Computed values

According to r2SCAN+rVV10, a freestanding (10-10)-oriented film of wurtzite AlN (P63mc, 6 cation layers thick) (2×1 slab model with a 31 Å² cross section, 1 NH₃ added to each of its two faces) (remark: not checked against measurements) has a mean cation–N bond length for 3-coordinate N at the surface of 1.82 Å, an average Bader charge of surface N_3c of -2.35 e, a mean cation–N bond length for 4-coordinate N at the surface of 1.90 Å, an average Bader charge of surface N_4c of -2.40 e, an average M–NH bond length for surface NH coordinated to 3 cations of 1.91 Å and a mean QTAIM charge of surface NH with 3 nearest-neighbour cations of -1.64 e.
According to r2SCAN+rVV10, a substrate-free Hf₀.₅Zr₀.₅O₂ film 8 cation layers thick, cut parallel to the (112) plane of the tetragonal P42/nmc crystal (indexed on a 3.6 × 3.6 × 5.2 Å cell, Hf and Zr in alternate planes, with 1 × (3 O replaced by 2 N) on each face per 37 Å² cell) (remark: not checked against measurements; it may have no barrier to the lower form; only metastable) has an average bond length d_avg of N coordinated to 3 metal atoms at the surface with lower E_vac of 2.13 Å, an avg. N Bader charge (bound to 3 cations, lower-E_vac face) of -1.75 e, an average bond length d_avg of O coordinated to 3 metal atoms at the surface with lower E_vac of 2.11 Å, an avg. O Bader charge (bound to 3 cations, lower-E_vac face) of -1.32 e, an average bond length d_avg of O coordinated to 4 metal atoms at the surface with lower E_vac of 2.25 Å and an avg. O Bader charge (bound to 4 cations, lower-E_vac face) of -1.35 e.
At the r2SCAN+rVV10 level, a free-standing (100) film of 6 cation layers cut from body-centred tetragonal (P42/mnm) GaN (indexed on a 5.5 × 5.5 × 3.2 Å cell, 2×1 cell, with 2 H2O taken up on each face per 35 Å² cell) (remark: not checked against measurements) shows a mean cation–N bond length for 3-coordinate N at the surface of 1.89 Å, an average Bader charge of surface N_3c of -1.60 e, a mean cation–N bond length for 4-coordinate N at the surface of 1.96 Å, an average Bader charge of surface N_4c of -1.63 e, a mean cation–NH₃ bond distance for 1-fold coordinated NH₃ at the surface of 2.05 Å and an average Bader charge per surface NH₃ with 1 cation neighbor of 0.11 e.
At the r2SCAN+rVV10 level, a freestanding rutile-type TiO₂ (P42/mnm) nanosheet with (001) faces and a thickness of 10 cation layers (2×2 slab, 4 NH replacing as many O per surface per 84 Å² cell) (remark: not checked against measurements) shows a mean cation–N bond length for 3-coordinate N at the surface of 1.94 Å, an average Bader charge of surface N_3c of -1.42 e, a mean cation–NH₂ bond distance for 1-fold coordinated NH₂ at the surface of 1.89 Å, an average Bader charge per surface NH₂ with 1 cation neighbor of -0.48 e, a mean cation–O bond length for 2-coordinate O at the surface of 1.83 Å and an average Bader charge of surface O_2c of -1.10 e.